Simulation summary

| Crystal | System | Functional | Remark | Result |
|---|---|---|---|---|
| HMe-amd adsorbed on Co/Si-terminated CoSi2(110) | HMe-amd: N,N'-dimethylacetamidine | detailed balance with unit sticking on optB88-vdW//rev-vdW-DF2 | the same calculation in rev-vdW-DF2 missed its lab check on binding energies | log₁₀ of the desorption rate coefficient in s⁻¹ at 200 °C -0.9; log₁₀ of the desorption rate coefficient in s⁻¹ at 300 °C 2.7; log₁₀ of the desorption rate coefficient in s⁻¹ at 400 °C 5.2 |
| Al(Me-amd)Cl2 adsorbed on Al-terminated θ-CuAl2(001) | Me-amd: N,N'-dimethylacetamidinate | detailed balance with unit sticking on r2SCAN+rVV10//rev-vdW-DF2 | the same calculation in rev-vdW-DF2 missed its lab check on binding energies | log₁₀ of the desorption rate coefficient in s⁻¹ at 200 °C 0.4 |
| HfI3 adsorbed on Hf/N-terminated HfN(100) | - | detailed balance with unit sticking on r2SCAN+rVV10//rev-vdW-DF2 | the same calculation in rev-vdW-DF2 missed its lab check on binding energies | log₁₀ of the desorption rate coefficient in s⁻¹ at 200 °C -35.7; log₁₀ of the desorption rate coefficient in s⁻¹ at 300 °C -26.3; log₁₀ of the desorption rate coefficient in s⁻¹ at 400 °C -19.8 |
| Ru(CH2CHCHCH2)(PhEt) adsorbed on Ru(0001) | PhEt: ethylbenzene | detailed balance with unit sticking on r2SCAN+rVV10//rev-vdW-DF2 | the same calculation in rev-vdW-DF2 missed its lab check on binding energies; a bond is so stretched that an adsorbate may be little more than its pieces | log₁₀ of the desorption rate coefficient in s⁻¹ at 200 °C -25.4; log₁₀ of the desorption rate coefficient in s⁻¹ at 300 °C -17.9; log₁₀ of the desorption rate coefficient in s⁻¹ at 400 °C -12.6 |
| AlClI2* on Al/Cu-terminated η2-CuAl(001), Miller indices in the b < c < a setting | - | detailed balance with unit sticking on RPBE//rev-vdW-DF2 | the same calculation in rev-vdW-DF2 missed its lab check on binding energies | log₁₀ of the desorption rate coefficient in s⁻¹ at 200 °C 2.6; log₁₀ of the desorption rate coefficient in s⁻¹ at 300 °C 5.1; log₁₀ of the desorption rate coefficient in s⁻¹ at 400 °C 6.8 |
| cyclo[CH2CH2CH2CH2CH2] adsorbed on Si/Ti-terminated C54-TiSi2(131) (axes a < b < c) | - | detailed balance with unit sticking on r2SCAN+rVV10//rev-vdW-DF2 | the same calculation in rev-vdW-DF2 missed its lab check on binding energies | log₁₀ of the desorption rate coefficient in s⁻¹ at 200 °C 8.3; log₁₀ of the desorption rate coefficient in s⁻¹ at 300 °C 9.7; log₁₀ of the desorption rate coefficient in s⁻¹ at 400 °C 10.7 |
| CH3CH2CH3 adsorbed on Al-terminated D023-ZrAl3(110) | - | detailed balance with unit sticking on r2SCAN+rVV10//rev-vdW-DF2 | the same calculation in rev-vdW-DF2 missed its lab check on binding energies | log₁₀ of the desorption rate coefficient in s⁻¹ at 200 °C 12.4; log₁₀ of the desorption rate coefficient in s⁻¹ at 300 °C 12.8; log₁₀ of the desorption rate coefficient in s⁻¹ at 400 °C 13.0 |
| SiHF3 adsorbed on Si-terminated ZrSi2(021) (axes c < a < b) | - | detailed balance with unit sticking on r2SCAN+rVV10//rev-vdW-DF2 | the same calculation in rev-vdW-DF2 missed its lab check on binding energies | log₁₀ of the desorption rate coefficient in s⁻¹ at 200 °C 13.0; log₁₀ of the desorption rate coefficient in s⁻¹ at 300 °C 13.2; log₁₀ of the desorption rate coefficient in s⁻¹ at 400 °C 13.4 |
| CH3I(ads) on the mixed Sc–Si termination of ScSi(010) (unit cell edges c < a < b) | - | detailed balance with unit sticking on r2SCAN+rVV10//rev-vdW-DF2 | the same calculation in rev-vdW-DF2 missed its lab check on binding energies | log₁₀ of the desorption rate coefficient in s⁻¹ at 200 °C 5.5; log₁₀ of the desorption rate coefficient in s⁻¹ at 300 °C 7.0; log₁₀ of the desorption rate coefficient in s⁻¹ at 400 °C 8.1 |
| CH3CH2CH2CH3 adsorbed on Al-terminated Ni2Al3(10-11) | - | detailed balance with unit sticking on rev-vdW-DF2 | this method missed its lab check on binding energies | log₁₀ of the desorption rate coefficient in s⁻¹ at 200 °C 11.4; log₁₀ of the desorption rate coefficient in s⁻¹ at 300 °C 12.0; log₁₀ of the desorption rate coefficient in s⁻¹ at 400 °C 12.3 |
| adsorbed [Ir(acac)(CO)2] on the (100) surface of iridium | acac: acetylacetonate | detailed balance with unit sticking on RPBE//rev-vdW-DF2 | the same calculation in rev-vdW-DF2 missed its lab check on binding energies | log₁₀ of the desorption rate coefficient in s⁻¹ at 200 °C 8.1; log₁₀ of the desorption rate coefficient in s⁻¹ at 300 °C 10.0; log₁₀ of the desorption rate coefficient in s⁻¹ at 400 °C 11.3 |
| Al(N(CH3)2)2Cl(ads) on NiAl(100) (Al termination) | - | detailed balance with unit sticking on r2SCAN+rVV10//rev-vdW-DF2 | the same calculation in rev-vdW-DF2 missed its lab check on binding energies | log₁₀ of the desorption rate coefficient in s⁻¹ at 200 °C -19.8; log₁₀ of the desorption rate coefficient in s⁻¹ at 300 °C -12.9; log₁₀ of the desorption rate coefficient in s⁻¹ at 400 °C -8.0 |
| adsorbed cyclo[CH(SiH3)CHCHCHCH] on Ni–Si-terminated NiSi(010) (lattice setting b < a < c) | - | detailed balance with unit sticking on RPBE//rev-vdW-DF2 | the same calculation in rev-vdW-DF2 missed its lab check on binding energies | log₁₀ of the desorption rate coefficient in s⁻¹ at 200 °C 9.3; log₁₀ of the desorption rate coefficient in s⁻¹ at 300 °C 11.2; log₁₀ of the desorption rate coefficient in s⁻¹ at 400 °C 12.5 |
| adsorbed SiI3OCH(CH3)2 on Si/Ti-terminated Ti5Si3(0001) | - | detailed balance with unit sticking on optB88-vdW//rev-vdW-DF2 | the same calculation in rev-vdW-DF2 missed its lab check on binding energies; the program warned about an electronic state; an adsorbate has partly split | log₁₀ of the desorption rate coefficient in s⁻¹ at 200 °C -16.5; log₁₀ of the desorption rate coefficient in s⁻¹ at 300 °C -10.4; log₁₀ of the desorption rate coefficient in s⁻¹ at 400 °C -6.1 |
| Pt(CH3)2(cod) adsorbed on Pt(111) | cod: 1,5-cyclooctadiene | detailed balance with unit sticking on rev-vdW-DF2 | this method missed its lab check on binding energies | log₁₀ of the desorption rate coefficient in s⁻¹ at 200 °C -3.2; log₁₀ of the desorption rate coefficient in s⁻¹ at 300 °C 0.6; log₁₀ of the desorption rate coefficient in s⁻¹ at 400 °C 3.3 |
| Si-terminated HfSi(210) (lattice constants b < c < a) with adsorbed SiH4 | - | detailed balance with unit sticking on r2SCAN+rVV10//rev-vdW-DF2 | the same calculation in rev-vdW-DF2 missed its lab check on binding energies | log₁₀ of the desorption rate coefficient in s⁻¹ at 200 °C 2.8; log₁₀ of the desorption rate coefficient in s⁻¹ at 300 °C 5.1; log₁₀ of the desorption rate coefficient in s⁻¹ at 400 °C 6.7 |
| CH3 adsorbed on Rh(100) | - | detailed balance with unit sticking on r2SCAN+rVV10//rev-vdW-DF2 | the same calculation in rev-vdW-DF2 missed its lab check on binding energies | log₁₀ of the desorption rate coefficient in s⁻¹ at 200 °C -6.3; log₁₀ of the desorption rate coefficient in s⁻¹ at 300 °C -2.4; log₁₀ of the desorption rate coefficient in s⁻¹ at 400 °C 0.3 |
| adsorbed AlF3 on Al/Ru-terminated RuAl(110) | - | detailed balance with unit sticking on r2SCAN+rVV10//rev-vdW-DF2 | the same calculation in rev-vdW-DF2 missed its lab check on binding energies; the slab's lower magnetic state isn't used | log₁₀ of the desorption rate coefficient in s⁻¹ at 200 °C -3.7; log₁₀ of the desorption rate coefficient in s⁻¹ at 300 °C -0.2; log₁₀ of the desorption rate coefficient in s⁻¹ at 400 °C 2.2 |
| CH3(ads) on the mixed Mo–Si termination of tetragonal MoSi2(110) | - | detailed balance with unit sticking on RPBE//rev-vdW-DF2 | the same calculation in rev-vdW-DF2 missed its lab check on binding energies | log₁₀ of the desorption rate coefficient in s⁻¹ at 200 °C 2.1; log₁₀ of the desorption rate coefficient in s⁻¹ at 300 °C 4.7; log₁₀ of the desorption rate coefficient in s⁻¹ at 400 °C 6.4 |
| MoOI3* on Si-terminated Mo5Si3(110) | - | detailed balance with unit sticking on optB88-vdW//rev-vdW-DF2 | the same calculation in rev-vdW-DF2 missed its lab check on binding energies | log₁₀ of the desorption rate coefficient in s⁻¹ at 200 °C -21.3; log₁₀ of the desorption rate coefficient in s⁻¹ at 300 °C -14.2; log₁₀ of the desorption rate coefficient in s⁻¹ at 400 °C -9.1 |